Calculations on an O atom (neighbours Ga at 1.83 Å (which has 4 O), Zn at 1.87 Å (4 O), Zn at 2.05 Å (5 O), Zn at 2.24 Å (5 O); 3.67 Å from the defect) at an O vacancy holding one H (charge -1; as H on metal; the missing O was bonded to 2 In and 1 Zn; nearest metals In at 2.0 Å, In at 2.1 Å, Zn at 2.4 Å, Ga at 2.8 Å and Ga at 2.9 Å) in amorphous InGaZnO<sub>4</sub> with LAK ΔSCF on r2SCAN geometries (remark: not checked against measurements; a learned potential made the glass; metals trap two of the electrons, and in HSE06 such forms are almost never as stable as charge +1; without the cell's charged background, about 0.2 eV higher per unit of positive charge) yield a ΔE<sub>B</sub>(O 1s) with respect to the pristine-film O average of -0.24 eV.